Formula; Case; Theory; Remark; Result
CrO2Cl2 on unpassivated, bare Cu(111); molecular adsorbate, areal density 1.14 nm⁻²; r2SCAN+rVV10; -; "shortest bond from adsorbate Cl to surface Cu 2.54 Å; shortest bond from adsorbate O to surface Cu 1.98 Å; largest change in Cr-O bond length on adsorption 0.256 Å; largest change in Cr-Cl bond length on adsorption 0.194 Å"
gas-phase DEA reaction VS2 + e⁻ → VS⁻ + S; -; r2SCAN-D4//ωB97X-D3(BJ); "not checked against measurements; a ground state's spin is unsure"; thermochemical threshold energy at 0 K 3.18 eV
gas-phase dissociative ionization e⁻ + AlMe(NH3) → AlMe + NH3⁺ + 2 e⁻; -; CCSD(T)//ωB97X-D3(BJ); not checked against measurements; thermochemical threshold energy at 0 K 10.55 eV
gas-phase dissociation Mg(NMe2)⁺ → Mg⁺ + NMe2; -; ωB97M-V//ωB97X-D3(BJ); "not checked against measurements; a ground state's spin is unsure"; dissociation energy at 0 K 1.88 eV